Relaxed structures from a DFT study of Al(CH3)3Cl adsorbed on Al-terminated NiAl(100)

They can include metastable forms and reference structures, such as a clean host or a free molecule. Learned potentials proposed many of the starting structures, and made any amorphous part.

A slab (Al49C3ClH9Ni36), relaxed in rev-vdW-DF2 with the first 48 atoms held:
98
Lattice="10.3862 0 0 -3.9947 9.5872 0 0 0 27.5" pbc="T T F"
Al 1.997 0.4 6
Al 5.992 1.198 6
Al -0.399 1.997 6
Al 3.595 2.796 6
Al 7.59 3.595 6
Al 1.198 4.394 6
Al 5.193 5.193 6
Al -1.198 5.992 6
Al 2.796 6.791 6
Al 6.791 7.59 6
Al 0.399 8.389 6
Al 4.394 9.188 6
Ni 0 0 7.44
Ni 3.995 0.799 7.44
Ni 7.989 1.598 7.44
Ni 1.598 2.397 7.44
Ni 5.593 3.196 7.44
Ni -0.799 3.995 7.44
Ni 3.196 4.794 7.44
Ni 7.19 5.593 7.44
Ni 0.799 6.392 7.44
Ni 4.794 7.19 7.44
Ni -1.598 7.989 7.44
Ni 2.397 8.788 7.44
Al 1.997 0.4 8.881
Al 5.992 1.198 8.881
Al -0.399 1.997 8.881
Al 3.595 2.796 8.881
Al 7.59 3.595 8.881
Al 1.198 4.394 8.881
Al 5.193 5.193 8.881
Al -1.198 5.992 8.881
Al 2.796 6.791 8.881
Al 6.791 7.59 8.881
Al 0.399 8.389 8.881
Al 4.394 9.188 8.881
Ni 0 0 10.321
Ni 3.995 0.799 10.321
Ni 7.989 1.598 10.321
Ni 1.598 2.397 10.321
Ni 5.593 3.196 10.321
Ni -0.799 3.995 10.321
Ni 3.196 4.794 10.321
Ni 7.19 5.593 10.321
Ni 0.799 6.392 10.321
Ni 4.794 7.19 10.321
Ni -1.598 7.989 10.321
Ni 2.397 8.788 10.321
Al 2.01 0.435 11.733
Al -0.374 2.031 11.741
Al 6.761 7.557 11.741
Al 4.38 9.153 11.737
Al 5.986 1.21 11.757
Al 3.595 2.836 11.803
Al 7.586 3.608 11.77
Al 1.234 4.41 11.817
Al 5.158 5.178 11.816
Al -1.192 5.98 11.769
Al 2.797 6.75 11.812
Al 0.409 8.374 11.759
Ni 0.002 0.003 13.08
Ni 8.033 1.575 13.107
Ni -1.645 8.013 13.101
Ni 4.003 0.792 13.213
Ni 2.388 8.792 13.229
Ni 1.608 2.429 13.317
Ni 5.603 3.206 13.343
Ni -0.784 4.008 13.268
Ni 7.177 5.584 13.269
Ni 0.799 6.382 13.345
Ni 4.776 7.155 13.316
Ni 3.194 4.799 13.725
Al 1.942 0.359 14.557
Al 6.079 1.163 14.585
Al -0.413 1.926 14.576
Al 3.633 2.637 14.637
Al 7.662 3.523 14.605
Al -1.265 6.069 14.6
Al 6.802 7.664 14.57
Al 0.301 8.428 14.584
Al 4.456 9.232 14.556
Al 1.07 4.37 14.732
Al 5.323 5.214 14.731
Al 2.757 6.965 14.681
Al 3.17 4.928 16.244
C 1.141 4.48 16.94
C 5.219 5.285 16.937
C 2.782 6.96 16.903
Cl 3.623 2.636 16.972
H 0.626 3.506 16.992
H 6.05 4.563 16.997
H 1.794 7.446 16.954
H 3.565 7.729 16.986
H 0.413 5.293 17.081
H 5.604 6.307 17.074
H 1.738 4.462 17.877
H 4.665 5.062 17.874
H 2.842 6.417 17.87

A slab (Al49C3ClH9Ni36), relaxed in rev-vdW-DF2 with the first 48 atoms held:
98
Lattice="10.3862 0 0 -3.9947 9.5872 0 0 0 27.5" pbc="T T F"
Al 1.997 0.4 6
Al 5.992 1.198 6
Al -0.399 1.997 6
Al 3.595 2.796 6
Al 7.59 3.595 6
Al 1.198 4.394 6
Al 5.193 5.193 6
Al -1.198 5.992 6
Al 2.796 6.791 6
Al 6.791 7.59 6
Al 0.399 8.389 6
Al 4.394 9.188 6
Ni 0 0 7.44
Ni 3.995 0.799 7.44
Ni 7.989 1.598 7.44
Ni 1.598 2.397 7.44
Ni 5.593 3.196 7.44
Ni -0.799 3.995 7.44
Ni 3.196 4.794 7.44
Ni 7.19 5.593 7.44
Ni 0.799 6.392 7.44
Ni 4.794 7.19 7.44
Ni -1.598 7.989 7.44
Ni 2.397 8.788 7.44
Al 1.997 0.4 8.881
Al 5.992 1.198 8.881
Al -0.399 1.997 8.881
Al 3.595 2.796 8.881
Al 7.59 3.595 8.881
Al 1.198 4.394 8.881
Al 5.193 5.193 8.881
Al -1.198 5.992 8.881
Al 2.796 6.791 8.881
Al 6.791 7.59 8.881
Al 0.399 8.389 8.881
Al 4.394 9.188 8.881
Ni 0 0 10.321
Ni 3.995 0.799 10.321
Ni 7.989 1.598 10.321
Ni 1.598 2.397 10.321
Ni 5.593 3.196 10.321
Ni -0.799 3.995 10.321
Ni 3.196 4.794 10.321
Ni 7.19 5.593 10.321
Ni 0.799 6.392 10.321
Ni 4.794 7.19 10.321
Ni -1.598 7.989 10.321
Ni 2.397 8.788 10.321
Al 5.995 1.172 11.748
Al -0.358 2.006 11.748
Al 6.769 7.57 11.738
Al 4.381 9.176 11.744
Al 2.013 0.428 11.762
Al 3.583 2.815 11.768
Al 7.611 3.597 11.752
Al 1.199 4.404 11.805
Al 5.156 5.197 11.779
Al -1.176 5.992 11.765
Al 2.771 6.78 11.792
Al 0.397 8.384 11.777
Ni 8.039 1.624 13.13
Ni 5.612 3.179 13.141
Ni 7.176 5.556 13.122
Ni 6.406 9.541 13.15
Ni 4.725 7.191 13.249
Ni -1.658 8.009 13.177
Ni 4.019 0.85 13.262
Ni 1.642 2.468 13.335
Ni -0.778 3.979 13.275
Ni 0.81 6.369 13.35
Ni 2.399 8.737 13.28
Ni 3.148 4.83 13.359
Al 6.084 1.203 14.546
Al -0.389 1.931 14.543
Al 4.429 9.234 14.538
Al 1.981 0.4 14.571
Al 3.672 2.832 14.643
Al 5.238 5.227 14.649
Al -1.284 6.009 14.56
Al 6.76 7.548 14.573
Al 0.334 8.414 14.569
Al 7.591 3.574 14.698
Al 1.145 4.391 14.838
Al 2.8 6.823 14.834
Al 6.045 4.045 16.818
C 0.898 4.312 16.825
C 2.913 6.999 16.826
Cl 4.108 2.571 16.928
H 0.184 3.513 17.09
H 3.68 7.738 17.108
H 0.486 5.259 17.209
H 3.184 6.044 17.303
H 1.956 7.331 17.262
H 1.834 4.112 17.365
C 6.447 4.324 18.719
H 7.307 4.999 18.838
H 6.694 3.371 19.213
H 5.586 4.765 19.244

A slab (Al49C3ClH9Ni36), relaxed in rev-vdW-DF2 with the first 48 atoms held:
98
Lattice="10.3862 0 0 -3.9947 9.5872 0 0 0 27.5" pbc="T T F"
Al 1.997 0.4 6
Al 5.992 1.198 6
Al -0.399 1.997 6
Al 3.595 2.796 6
Al 7.59 3.595 6
Al 1.198 4.394 6
Al 5.193 5.193 6
Al -1.198 5.992 6
Al 2.796 6.791 6
Al 6.791 7.59 6
Al 0.399 8.389 6
Al 4.394 9.188 6
Ni 0 0 7.44
Ni 3.995 0.799 7.44
Ni 7.989 1.598 7.44
Ni 1.598 2.397 7.44
Ni 5.593 3.196 7.44
Ni -0.799 3.995 7.44
Ni 3.196 4.794 7.44
Ni 7.19 5.593 7.44
Ni 0.799 6.392 7.44
Ni 4.794 7.19 7.44
Ni -1.598 7.989 7.44
Ni 2.397 8.788 7.44
Al 1.997 0.4 8.881
Al 5.992 1.198 8.881
Al -0.399 1.997 8.881
Al 3.595 2.796 8.881
Al 7.59 3.595 8.881
Al 1.198 4.394 8.881
Al 5.193 5.193 8.881
Al -1.198 5.992 8.881
Al 2.796 6.791 8.881
Al 6.791 7.59 8.881
Al 0.399 8.389 8.881
Al 4.394 9.188 8.881
Ni 0 0 10.321
Ni 3.995 0.799 10.321
Ni 7.989 1.598 10.321
Ni 1.598 2.397 10.321
Ni 5.593 3.196 10.321
Ni -0.799 3.995 10.321
Ni 3.196 4.794 10.321
Ni 7.19 5.593 10.321
Ni 0.799 6.392 10.321
Ni 4.794 7.19 10.321
Ni -1.598 7.989 10.321
Ni 2.397 8.788 10.321
Al 1.996 0.397 11.75
Al 2.741 6.769 11.736
Al 0.371 8.366 11.742
Al 4.39 9.227 11.741
Al 6.022 1.234 11.758
Al -0.402 2.046 11.81
Al 3.604 2.809 11.761
Al 7.637 3.613 11.836
Al 1.154 4.383 11.836
Al 5.242 5.185 11.761
Al -1.19 5.926 11.834
Al 6.788 7.563 11.754
Ni 4.035 0.824 13.126
Ni 3.262 4.81 13.136
Ni 4.687 7.212 13.115
Ni 2.361 8.769 13.111
Ni -1.621 7.931 13.214
Ni 6.386 9.574 13.204
Ni 8.004 1.667 13.344
Ni 1.616 2.372 13.3
Ni 5.635 3.222 13.327
Ni 0.726 6.39 13.335
Ni 7.263 5.556 13.383
Ni -0.745 4.048 13.948
Al 2.077 0.331 14.54
Al 6.665 7.611 14.527
Al 4.316 9.153 14.536
Al 5.978 1.135 14.588
Al 3.639 2.777 14.624
Al 5.153 5.28 14.577
Al 2.773 6.825 14.603
Al 0.424 8.466 14.556
Al -0.34 1.82 14.651
Al 1.447 4.432 14.664
Al 7.488 3.58 14.836
Al -1.25 6.207 14.874
Al -0.786 3.929 16.49
H -2.199 7.475 16.837
Cl -0.432 1.549 16.933
C -1.475 6.639 16.862
C 7.482 3.578 17.018
H 7.04 2.575 17.125
H 6.693 4.341 17.104
H -0.545 7.041 17.29
H -1.891 5.928 17.592
H 0.871 5.436 17.861
H 8.056 3.695 17.962
C 0.411 4.445 17.982
H 1.218 3.702 18.073
H -0.143 4.449 18.937

A slab (Al49C3ClH9Ni36), relaxed in rev-vdW-DF2 with the first 48 atoms held:
98
Lattice="10.3862 0 0 -3.9947 9.5872 0 0 0 27.5" pbc="T T F"
Al 1.997 0.4 6
Al 5.992 1.198 6
Al -0.399 1.997 6
Al 3.595 2.796 6
Al 7.59 3.595 6
Al 1.198 4.394 6
Al 5.193 5.193 6
Al -1.198 5.992 6
Al 2.796 6.791 6
Al 6.791 7.59 6
Al 0.399 8.389 6
Al 4.394 9.188 6
Ni 0 0 7.44
Ni 3.995 0.799 7.44
Ni 7.989 1.598 7.44
Ni 1.598 2.397 7.44
Ni 5.593 3.196 7.44
Ni -0.799 3.995 7.44
Ni 3.196 4.794 7.44
Ni 7.19 5.593 7.44
Ni 0.799 6.392 7.44
Ni 4.794 7.19 7.44
Ni -1.598 7.989 7.44
Ni 2.397 8.788 7.44
Al 1.997 0.4 8.881
Al 5.992 1.198 8.881
Al -0.399 1.997 8.881
Al 3.595 2.796 8.881
Al 7.59 3.595 8.881
Al 1.198 4.394 8.881
Al 5.193 5.193 8.881
Al -1.198 5.992 8.881
Al 2.796 6.791 8.881
Al 6.791 7.59 8.881
Al 0.399 8.389 8.881
Al 4.394 9.188 8.881
Ni 0 0 10.321
Ni 3.995 0.799 10.321
Ni 7.989 1.598 10.321
Ni 1.598 2.397 10.321
Ni 5.593 3.196 10.321
Ni -0.799 3.995 10.321
Ni 3.196 4.794 10.321
Ni 7.19 5.593 10.321
Ni 0.799 6.392 10.321
Ni 4.794 7.19 10.321
Ni -1.598 7.989 10.321
Ni 2.397 8.788 10.321
Al 3.593 2.768 11.734
Al 1.197 4.35 11.73
Al 2.83 6.808 11.749
Al 1.942 0.382 11.805
Al 6.002 1.193 11.759
Al -0.4 1.952 11.826
Al 7.599 3.599 11.766
Al 5.21 5.236 11.761
Al -1.226 6.024 11.754
Al 6.776 7.635 11.832
Al 0.387 8.378 11.754
Al 4.438 9.207 11.837
Ni 5.607 3.24 13.139
Ni -0.801 4.056 13.135
Ni 3.185 4.753 13.104
Ni 0.837 6.32 13.123
Ni 3.963 0.762 13.196
Ni 2.389 8.777 13.248
Ni 7.967 1.592 13.334
Ni 1.626 2.358 13.295
Ni 7.191 5.63 13.318
Ni -1.641 8.005 13.339
Ni 4.83 7.247 13.362
Ni 10.343 0.053 13.871
Al 2.776 6.684 14.539
Al 5.892 1.249 14.556
Al -0.434 2.229 14.643
Al 3.647 2.844 14.554
Al 7.564 3.627 14.625
Al 1.236 4.391 14.608
Al 5.132 5.163 14.582
Al -1.115 5.973 14.586
Al 0.443 8.303 14.553
Al 2.146 0.43 14.705
Al 6.816 7.497 14.803
Al 4.181 9.164 14.768
Al 6.191 9.549 16.447
H 3.208 8.295 16.778
Cl 2.61 0.265 16.893
C 3.987 9.07 16.879
H -2.669 6.978 16.975
C 6.752 7.511 16.996
H 7.492 0.408 17.214
H 5.946 6.793 17.205
H 0.563 2.106 17.739
H 4.574 8.699 17.738
C -0.216 1.344 17.873
H 9.195 1.85 17.944
H 6.877 8.116 17.92
H -0.023 0.855 18.846

A slab (Al49C3ClH9Ni36), relaxed in rev-vdW-DF2 with the first 48 atoms held:
98
Lattice="10.3862 0 0 -3.9947 9.5872 0 0 0 27.5" pbc="T T F"
Al 1.997 0.4 6
Al 5.992 1.198 6
Al -0.399 1.997 6
Al 3.595 2.796 6
Al 7.59 3.595 6
Al 1.198 4.394 6
Al 5.193 5.193 6
Al -1.198 5.992 6
Al 2.796 6.791 6
Al 6.791 7.59 6
Al 0.399 8.389 6
Al 4.394 9.188 6
Ni 0 0 7.44
Ni 3.995 0.799 7.44
Ni 7.989 1.598 7.44
Ni 1.598 2.397 7.44
Ni 5.593 3.196 7.44
Ni -0.799 3.995 7.44
Ni 3.196 4.794 7.44
Ni 7.19 5.593 7.44
Ni 0.799 6.392 7.44
Ni 4.794 7.19 7.44
Ni -1.598 7.989 7.44
Ni 2.397 8.788 7.44
Al 1.997 0.4 8.881
Al 5.992 1.198 8.881
Al -0.399 1.997 8.881
Al 3.595 2.796 8.881
Al 7.59 3.595 8.881
Al 1.198 4.394 8.881
Al 5.193 5.193 8.881
Al -1.198 5.992 8.881
Al 2.796 6.791 8.881
Al 6.791 7.59 8.881
Al 0.399 8.389 8.881
Al 4.394 9.188 8.881
Ni 0 0 10.321
Ni 3.995 0.799 10.321
Ni 7.989 1.598 10.321
Ni 1.598 2.397 10.321
Ni 5.593 3.196 10.321
Ni -0.799 3.995 10.321
Ni 3.196 4.794 10.321
Ni 7.19 5.593 10.321
Ni 0.799 6.392 10.321
Ni 4.794 7.19 10.321
Ni -1.598 7.989 10.321
Ni 2.397 8.788 10.321
Al 1.957 0.382 11.731
Al -0.425 1.985 11.735
Al 3.599 2.834 11.75
Al 5.986 1.182 11.753
Al 7.581 3.603 11.758
Al 1.232 4.426 11.76
Al 5.194 5.24 11.836
Al -1.198 6.002 11.765
Al 2.844 6.795 11.832
Al 6.748 7.574 11.826
Al 0.439 8.376 11.754
Al 4.4 9.13 11.806
Ni 3.913 0.806 13.124
Ni 1.565 2.372 13.105
Ni -0.762 4.026 13.139
Ni -1.542 8.012 13.134
Ni 7.967 1.555 13.194
Ni 5.586 3.184 13.248
Ni 10.337 0.012 13.299
Ni 7.194 5.571 13.329
Ni 0.833 6.406 13.316
Ni 2.427 8.754 13.338
Ni 3.235 4.849 13.363
Ni 4.856 7.175 13.872
Al 3.506 2.738 14.541
Al 1.979 0.433 14.607
Al 5.897 1.206 14.552
Al -0.376 2.064 14.554
Al 7.676 3.524 14.554
Al 1.194 4.327 14.582
Al -1.16 5.982 14.625
Al 7.017 7.647 14.644
Al 0.349 8.458 14.585
Al 4.361 9.339 14.709
Al 5.256 4.99 14.763
Al 2.699 6.778 14.802
Al 4.831 6.981 16.446
H 4.858 3.762 16.774
Cl 7.985 0.143 16.887
C 5.258 4.786 16.88
C 2.737 6.713 16.994
H 1.855 7.376 16.958
H 6.303 4.704 17.21
H 2.407 5.688 17.214
H 4.685 5.168 17.744
H 6.474 8.556 17.74
H 3.231 7.093 17.915
C 6.087 7.538 17.879
H 6.942 6.849 17.959
H 5.556 7.524 18.849
